1. rhombohedral Ti2AsTe2 [R-3m]: r2SCAN+rVV10 states at the Fermi level per eV per atom of its element (Ti 3d) 0.85, states at the Fermi level per eV per atom of its element (As 4s) 0.008, states at the Fermi level per eV per atom of its element (As 4p) 0.076, states at the Fermi level per eV per atom of its element (Te 5s) 0.008, states at the Fermi level per eV per atom of its element (Te 5p) 0.19